First-principles data

Q: What does r²SCAN give for NaAg2AcF8 (I422)?
A: The hole effective mass in the ab plane is 20 m0.

Task: estimate the r²SCAN result for KLiCdS2 (P3m1).
Answer: hole effective mass in the ab plane 1.2 m0 and hole effective mass along the c axis 4.7 m0

Q: What does r²SCAN+rVV10 give for Cs3Tl3GeBr8 (R-3m)?
A: The hole effective mass in the ab plane is 12 m0 and the hole effective mass along the c axis is 11 m0.

Task: estimate the r²SCAN+U result for Ba2Ce2O5 (C2/m).
Answer: hole effective mass along b 20 m0

Task: estimate the r²SCAN+rVV10 result for PbSb2Te4 (R-3m).
Answer: hole effective mass in the ab plane 0.14 m0 and hole effective mass along the c axis 0.51 m0

Q: What does r²SCAN give for Cs2CuAsO4 (P21/m)?
A: The hole effective mass along b is 0.67 m0.

Task: estimate the r²SCAN+rVV10 result for monoclinic Na3YCl6 (P21/c).
Answer: hole effective mass at 4 degrees from the direction perpendicular to the ab plane 2.0 m0, mh at 4° to [100] 8.3 m0 and hole effective mass along b 11 m0

Q: What does r²SCAN give for Rb4ZnF6 (R-3c)?
A: The hole effective mass in the ab plane is 43 m0.

Task: estimate the r²SCAN result for Na3VOS3 (Cmc21).
Answer: effective hole mass parallel to a 3.2 m0, hole effective mass along b 5.1 m0 and hole effective mass along the c axis 6.6 m0

Task: estimate the r²SCAN+rVV10 result for SrHg2Cl6 (C2/m).
Answer: mh at 4° to [100] 0.62 m0, hole effective mass along b 2.3 m0 and hole effective mass at 4 degrees from the direction perpendicular to the ab plane 6.5 m0

Task: estimate the r²SCAN result for AgSi2BO6 (C2/c).
Answer: hole effective mass at 9 degrees from the direction perpendicular to the ab plane 2.3 m0, hole effective mass along b 5.6 m0 and mh at 9° to [100] 8.5 m0

Q: What does r²SCAN+rVV10 give for CsRbCdCl4 (I4mm)?
A: The hole effective mass in the ab plane is 1.2 m0 and the hole effective mass along the c axis is 20 m0.

Task: estimate the r²SCAN+rVV10 result for molybdenum ditelluride (P-6m2).
Answer: hole effective mass in the ab plane 0.76 m0 and hole effective mass along the c axis 5.6 m0

Q: What does r²SCAN+rVV10 give for C18H36N8O8S2 (P-1)?
A: The effective hole mass parallel to a is 3.9 m0.

Q: What does r²SCAN+U give for Na4Mn2(P2O7)F6 (P2/c)?
A: The hole effective mass along b is 20 m0 and the effective hole mass parallel to a is 24 m0.

Q: What does r²SCAN give for Sr3SiO5 (P4/ncc)?
A: The hole effective mass in the ab plane is 1.6 m0 and the hole effective mass along the c axis is 10 m0.